Calculated properties

La6IrSe3S2 [C2/m, monoclinic] | r2SCAN+rVV10 | density of states at the Fermi energy including spin-orbit interaction 0.54 per eV per atom
MgCoRuO6 [P-31c, trigonal] | r2SCAN+U | Co atomic magnetic moment μ(Co) -0.04 Bohr magnetons | Ru atomic magnetic moment μ(Ru) 0.71 Bohr magnetons